Computed values

* HgCu₂GeSe₃Te (#8), Sb-on-Ge substitution, 1 in every 4 substituted: HSE12s density of states within about 0.4 eV of the Fermi energy 0.090 states/eV per atom
* AlZr₄N₂ (#63): DFT (LDA) density of states within about 0.4 eV of the Fermi energy 0.428 states/eV per atom
* BiYLa (#139), Zr-on-La substitution, 1 in every 10 substituted: DFT-r2SCAN density of states within about 0.4 eV of the Fermi energy 0.893 states/eV per atom
* Al₃Ga₂Sr₂Ba (#194): r²SCAN+D3(BJ)-ATM density of states within about 0.4 eV of the Fermi energy 0.376 states/eV per atom